Computed values

Task: estimate the HSE06 result for tetragonal MgHg$_{4}$STe$_{4}$(100) surface (I$\bar{4}$m2) (4.5 Å thick film).
Answer: mean NN distance 2.671 angstrom, extent of the slab's atomic coordinates along the surface normal 3.730 angstrom and shortest interatomic distance 2.464 angstrom

Task: estimate the r2SCAN result for the (110) surface of Pt2Ni5Ga2 (C2/m) (13.5 Å film).
Answer: mean NN distance 2.458 angstrom, extent of the slab's atomic coordinates along the surface normal 12.80 angstrom and shortest interatomic distance 2.385 angstrom

Q: What does HSE06+D3 give for a 2D sheet of rhombohedral In$_{7}$GaSe$_{8}$ (R3m) (1-layer)?
A: The mean NN distance is 2.594 angstrom, the out-of-plane distance between the outermost atoms is 5.423 angstrom and the unit cell dimension a is 7.981 angstrom.

Task: estimate the PBEsol result for monoclinic In$_{4}$Bi(001) surface (C2/m) (16.5 Å thick film).
Answer: mean NN distance 3.180 angstrom, extent of the slab's atomic coordinates along the surface normal 15.57 angstrom and shortest interatomic distance 3.137 angstrom

Task: estimate the r2SCAN result for the (100) surface of YZn2Ga2 (I4/mmm) (8.1 Å film).
Answer: mean NN distance 2.641 angstrom, extent of the slab's atomic coordinates along the surface normal 6.488 angstrom and shortest interatomic distance 2.412 angstrom

Task: estimate the r2SCAN result for rhombohedral Ag$_{5}$Al$_{2}$(10$\bar{1}$1) surface (R$\bar{3}$m) (10.0 Å thick film).
Answer: mean NN distance 2.736 angstrom

Task: estimate the HSE06 result for the (010) surface of In3Al2P5 (Cm) (6.1 Å film).
Answer: mean NN distance 2.401 angstrom, extent of the slab's atomic coordinates along the surface normal 4.554 angstrom and shortest interatomic distance 2.316 angstrom

Task: estimate the r2SCAN result for orthorhombic YNiGe$_{3}$(100) surface (Cmmm) (4.0 Å thick film).
Answer: mean NN distance 2.467 angstrom, extent of the slab's atomic coordinates along the surface normal 2.284 angstrom and shortest interatomic distance 2.326 angstrom

Task: estimate the r2SCAN result for hexagonal Cu$_{2}$Sn$_{3}$(0001) surface (P6$_{3}$/mmc) (18.8 Å thick film).
Answer: mean NN distance 2.634 angstrom, extent of the slab's atomic coordinates along the surface normal 17.27 angstrom and shortest interatomic distance 2.506 angstrom

Task: estimate the r2SCAN result for tetragonal Sc$_{4}$TiIr$_{5}$(110) surface (P4/mmm) (4.4 Å thick film).
Answer: mean NN distance 2.648 angstrom, extent of the slab's atomic coordinates along the surface normal 2.372 angstrom and shortest interatomic distance 2.507 angstrom

Task: estimate the r2SCAN result for the (100) surface of Sn2HgS3 (I4/mmm) (3.9 Å film).
Answer: mean NN distance 2.446 angstrom, extent of the slab's atomic coordinates along the surface normal 4.347 angstrom and shortest interatomic distance 2.372 angstrom

Task: estimate the r2SCAN+D3(BJ) result for a 2D sheet of rhombohedral Bi$_{3}$S$_{4}$ (R$\bar{3}$m) (1-layer).
Answer: mean NN distance 2.780 angstrom, out-of-plane distance between the outermost atoms 9.439 angstrom and unit cell dimension a 4.171 angstrom

Q: What does PBEsol give for a (110) film of ZrNi2Ga (about 8 Å thick, with Al for the outermost Ga)?
A: The mean NN distance is 2.505 angstrom, the out-of-plane distance between the outermost atoms is 6.802 angstrom and the substituent–host nearest-neighbor distance in the film is 2.496 angstrom.

Task: estimate the r2SCAN result for L10 VRh(110) surface (9.5 Å thick film).
Answer: mean NN distance 2.557 angstrom, extent of the slab's atomic coordinates along the surface normal 7.663 angstrom and shortest interatomic distance 2.485 angstrom

Task: estimate the r2SCAN result for the (11-20) surface of YNi4Ga2Al (R-3m) (6.0 Å film).
Answer: mean NN distance 2.422 angstrom, extent of the slab's atomic coordinates along the surface normal 4.274 angstrom and shortest interatomic distance 2.299 angstrom

Task: estimate the HSE06 result for the (11-20) surface of Y2CS (P63/mmc) (5.5 Å film).
Answer: mean NN distance 2.435 angstrom, extent of the slab's atomic coordinates along the surface normal 4.167 angstrom and shortest interatomic distance 2.303 angstrom

Task: estimate the r2SCAN result for hexagonal Zr$_{2}$Fe$_{3}$Si(10$\bar{1}$0) surface (P6$_{3}$/mmc) (8.5 Å thick film).
Answer: mean NN distance 2.586 angstrom, extent of the slab's atomic coordinates along the surface normal 7.248 angstrom and shortest interatomic distance 2.352 angstrom

Task: estimate the r2SCAN result for monoclinic OsSbTe(010) surface (P2$_{1}$/c) (9.8 Å thick film).
Answer: mean NN distance 2.582 angstrom, extent of the slab's atomic coordinates along the surface normal 8.553 angstrom and shortest interatomic distance 2.493 angstrom

Q: What does r2SCAN give for orthorhombic MnSbS$_{2}$Cl(010) surface (Pnma) (5.7 Å thick film) (remark: not the ground state)?
A: The mean NN distance is 2.402 angstrom, the extent of the slab's atomic coordinates along the surface normal is 3.882 angstrom and the shortest interatomic distance is 2.288 angstrom.

Q: What does PBEsol give for a (001)-oriented film of NbV$_{2}$Ga$_{2}$ (thickness ≈ 10 Å, indexed as {110} in the underlying tetragonal cell, Ta substituted for the outermost V)?
A: The mean NN distance is 2.612 angstrom, the out-of-plane distance between the outermost atoms is 8.514 angstrom and the substituent–host nearest-neighbor distance in the film is 2.599 angstrom.

Task: estimate the HSE06 result for the (110) surface of RbTlO (C2/m) (10.6 Å film).
Answer: mean NN distance 2.410 angstrom, extent of the slab's atomic coordinates along the surface normal 10.10 angstrom and shortest interatomic distance 2.175 angstrom

Q: What does r2SCAN give for stannite-type Cu$_{2}$HgGeS$_{4}$(100) surface (13.6 Å thick film)?
A: The mean NN distance is 2.310 angstrom, the extent of the slab's atomic coordinates along the surface normal is 13.61 angstrom and the shortest interatomic distance is 2.169 angstrom.

Q: What does r2SCAN give for tetragonal Sc$_{5}$CuZn$_{4}$(101) surface (P4/mmm) (9.6 Å thick film)?
A: The mean NN distance is 2.771 angstrom, the extent of the slab's atomic coordinates along the surface normal is 9.246 angstrom and the shortest interatomic distance is 2.635 angstrom.

Task: estimate the r2SCAN+D3(BJ) result for a sheet of Ta5S8 (C2/m) (1 layer).
Answer: mean NN distance 2.452 angstrom, out-of-plane distance between the outermost atoms 9.548 angstrom, unit cell dimension a 3.253 angstrom and unit cell dimension b 5.752 angstrom